Calculated properties

Co3Rh [Pmm2] by r²SCAN → magnetization 1.63 T, spin polarization of the density of states at the Fermi level -59 %
Sr5Pb3F [I4/mcm] by r²SCAN → magnetization 0.033 T, spin polarization of the density of states at the Fermi level -47 %
Mn3Mo3C [Fd-3m] by r²SCAN → magnetization 0.37 T, spin polarization of the density of states at the Fermi level 14 %
AmTl2P4O12 [I-4] by r²SCAN → magnetization 0.28 T